Compound  Symmetry  Method  Bulk modulus K [GPa]
Na3Ni10O20  P-1  r²SCAN+rVV10  75
Zr2Si  I4/mcm  DFT (PBE)  127
Y3RhTe4  I-42d  r²SCAN+rVV10  74
Ti3MoC2Se2  P3m1  DFT (PBE)  162
PtGa  P213  r2SCAN meta-GGA  191
C15 PrOs2  -  DFT (PBE)  192
Li2ThPb  Fm-3m  r2SCAN meta-GGA  53
CoMnRh2O6  R3  r²SCAN+U  190
RuRhZnSb  P4/nmm  r2SCAN meta-GGA  196
GdBiF6  Amm2  r2SCAN meta-GGA  98
CrMnB8  P2_12_12  DFT (PBE)  271
YRh2B  Pnma  r2SCAN meta-GGA  168